vdW-DF2 gives MoTaCN (P3m1, #156) (P3m1 ordering, 6% unlike pairs) (remark: doubtful: it includes the strain energy of another functional's geometry) a configurational energy relative to the ordered P3m1 structure containing 12% unlike pairs of 8.888 meV/atom.